Calculated properties

crystal, space group, case, method, remark, result
rutile SnO2, No. 136, "Rh at the Sn position (RhSn), minimum-energy configuration at every charge state", DD-r2SCAN, not checked against measurements, trap level Et − Ev (0/1+) 1.39 eV; pressure coefficient of ε(+1/0) − EV 7 meV/GPa; rate of change with pressure of EC − ET for the (+1/0) level 47 meV/GPa
amorphous In-Ga-Zn-O (In:Ga:Zn = 5:1:6), -, "O atom (bonded to 1 In and 3 Zn; 2.59 Å from the defect) at interstitial H (charge -1; as a hydroxyl; nearest metals Zn at 2.4 Å, In at 2.4 Å, Zn at 2.4 Å, In at 2.5 Å and Zn at 2.9 Å)", LAK on r2SCAN geometries, "such values missed their lab check; a learned potential made the glass; the structure isn't a minimum in HSE06; it may ionize in a larger cell; metals trap two of the electrons, and in HSE06 such forms are almost never as stable as charge +1", ¹⁷O quadrupole coupling C_Q (eQV_zz/h) -1.55 MHz